Calculated properties

Compound, Symmetry, System, Theory, Remark, Average electron effective mass [m0]
ScAl3O6, Cm, +0.5% biaxial strain in the (100) plane, PBE, doubtful, 1.63
tetragonal PbCdF4, P4/mmm, -1.5% uniaxial strain along [110], GLLB-SC, -, 0.59
rhombohedral ordered ZnSn0.5Ge0.5O3, R3, +1.5% biaxial strain in the (0001) plane, PBE, -, 0.17
cubic hafnium(IV) silicate, F-43m, -, PW91, -, 0.51
rhombohedral Sr3VMnO8, R3m, +2% biaxial strain in the (0001) plane, LDA+U, -, 1.71
monoclinic ordered Ge1.5Si1.5N4, C2, "+3.6% uniaxial strain along [100], other dimensions held", PBE, -, 0.31
rhombohedral ordered In0.2Ga0.6Al0.2P, R3m, +0.75% biaxial strain in the (0001) plane, PBEsol, -, 0.16
monoclinic GeSi2N4, Pm, -1.5% biaxial strain in the (001) plane, GFN1-xTB (tight binding), -, 0.93
HfSiC2, P3m1, -, r2SCAN, -, 0.72
GeBiSbTe4, R-3m, "+2% uniaxial strain along [1-100], other dimensions held", LDA, -, 0.13
Mg2ScGa3O8, Cm, +0.75% biaxial strain in the (001) plane, LDA, -, 0.29
rhombohedral ordered Cd0.5Zn0.5Te, R3m, -2.4% biaxial strain in the (0001) plane, revTPSS, -, 0.08